First-principles data

monoclinic O2Zr (P2_1/c, monoclinic), Al_Zr–Al_Zr pair, lowest-energy configuration for each charge state by hybrid DFT (HSE06) (remark: not checked against measurements) => change in defect formation energy at -1.5% volumetric strain under hydrostatic deformation, charge state -2, Fermi level at the VBM -111 meV, change in defect formation energy at +1.5% volumetric strain under hydrostatic deformation, charge state -2, Fermi level at the VBM 141 meV, ΔE_form (-2% biaxial strain, (001) plane, q = -2, E_F at VBM) -460 meV, ΔE_form (+2% biaxial strain, (001) plane, q = -2, E_F at VBM) 341 meV, formation energy relative to the unstrained crystal at -1% strain under [100] uniaxial stress, charge -2, Fermi energy at the valence band edge 17 meV, formation energy relative to the unstrained crystal at +1% strain under [100] uniaxial stress, charge -2, Fermi energy at the valence band edge -6 meV
amorphous indium gallium zinc oxide with an atomic ratio of In:Ga:Zn = 10:1:1, O atom (bonded to 4 In; 2.97 Å from the defect) at an O vacancy holding one H (charge +1; as H on metal; the missing O was bonded to 4 In; nearest metals In at 2.1 Å, In at 2.1 Å, In at 2.5 Å, In at 2.9 Å and Zn at 3.7 Å) by HSE06 on r2SCAN geometries (remark: such values missed their lab check; a learned potential made the glass) => ¹⁷O quadrupole coupling C_Q (eQV_zz/h) 2.76 MHz
zinc-blende GeSi (F-43m), interstitial Au, ordered model, charge +1, no free-carrier scattering, 1e20 defects/cm³ by PBEsol (partly with r2SCAN force constants) + T-matrix and Boltzmann transport (remark: the same calculation in r2SCAN missed its lab check on dopants that give free carriers; may not be converged in the phonon mesh; the real, disordered material conducts heat much less well; rough, as an atom is too loosely held to be harmonic) => lattice thermal conductivity κ_L at 300 K for a boundary mean free path of 20 nm 6.27 W m⁻¹ K⁻¹, lattice thermal conductivity κ_L at 300 K for a boundary mean free path of 100 nm 10.8 W m⁻¹ K⁻¹, lattice thermal conductivity κ_L at 300 K for a boundary mean free path of 1000 nm 15.6 W m⁻¹ K⁻¹
CTi (Fm-3m, cubic), Os_Ti, chemical potentials bounded by the elemental phases or spontaneous vacancy formation, competing compounds not considered by PBEsol on r2SCAN geometries (remark: not checked against measurements) => heat of solution of bulk osmium at the Ti-rich limit 1.86 eV, heat of solution of bulk osmium at the C-rich limit 1.19 eV